Within HSE06, interstitial H near the interface of SiO2 on relaxed Si0.5Ge0.5(001) (8.6 Å into the Si0.5Ge0.5 from interface 1, bonded to 2 Si at charge +1, bonded to 1 Si at charge -1) (remark: one site in one model; this method missed its lab check) is found to have a Hubbard U of the defect level, U_eff, with q = 0 as the middle charge state of -0.56 eV.

Within r2SCAN, an In monovacancy near the interface of Al2O3-capped, As-terminated In0.5Ga0.5As(001) (8.4 Å into the In0.5Ga0.5As from interface 2, the lower As-terminated (001) face of In0.5Ga0.5As against Al2O3, at a site bonded to 4 As) (remark: one site in one model; a broken-symmetry spin state; the same calculation in HSE06 missed its lab check) is found to have a Hubbard U of the defect level, U_eff, with q = -2 as the middle charge state of 0.25 eV.

interstitial O near the a-Al2O3/a-InGa3Zn2O8 interface (6.9 Å into the amorphous InGa3Zn2O8 from interface 2, bonded to 2 O at charge +2, bonded to 1 Ga + 2 In at charge -2) was studied in TASK (remark: one site in one model; the same calculation in HSE06 missed its lab check), where its Hubbard U of the defect level, U_eff, with q = +1 as the middle charge state equals 0.73 eV.

Within HSE06 (relaxed in HSE06), interstitial O in amorphous InGaZnO4 of low density (5.53 g/cm³) (mean over sites) (remark: a learned potential made the glass; not checked against measurements, and a related check on crystals missed) is found to have an effective U of the defect of -0.44 eV.